Computed values

According to PBEsol, atomic Br_ads on the (0001) face of Ru (P6$_3$/mmc) (unreconstructed, with the B step (close-packed, with a triangular microfacet), on the vicinal (01-19) surface with terraces 10.5 Å wide on average, between A and B steps in turn, one Br per 8.1 Å of step, with Br at the step, in an hcp hollow, bonded to 1 Ru of the step's edge and 2 Ru of the terrace) (remark: not checked against measurements; on a coarse k-mesh; may be a saddle) has a site energy referenced to the most favourable position at the step of 0.32 eV.

According to PBEsol, atomic N_ads on the (110) face of Al1 Ru1 (Pm-3m) (unreconstructed, with the step along [1-11], on the vicinal (5 4 -1) surface with terraces 10.9 Å wide, one N per 10.3 Å of step, with N at the step, bonded to 1 Ru of the step's edge and 1 Ru of the terrace) (remark: not checked against measurements; on a coarse k-mesh; may be a saddle) has an energy above its best site at the step (the lower of its 2 distinct values) of 0.28 eV and an energy above its best site at the step (the higher of its 2 distinct values) of 0.50 eV.